DFT results

nickel aluminum oxide Ni2AlO4 in I41/amd, Co replacing Ni (Co_{Ni}), sublattice concentration 1/8 / PBE (remark: not the ground state) / net magnetic moment of the simulation cell (spin only): 1.307 μB / maximum local spin moment: 1.375 μB
Cd2AgCCl in Pm, neutral interstitial Cl (Cl_{i}), 30 atoms per supercell / r2SCAN (remark: doubtful: the moment doesn't fit the electron count, so bands are partly filled on this k-mesh) / net magnetic moment of the simulation cell (spin only): 0.778 μB / maximum local spin moment: 0.095 μB
lithium cobalt chloride Li6CoCl8 in I4/mmm, Mg replacing Li (Mg_{Li}), sublattice concentration 1/12 / PBE / net magnetic moment of the simulation cell (spin only): 5 μB / maximum local spin moment: 2.203 μB
ScSbO4 in I-4, Cd substituting for Sc, 1 in 8 / r2SCAN+D3(BJ)-ATM / net magnetic moment of the simulation cell (spin only): 1 μB / maximum local spin moment: 0.172 μB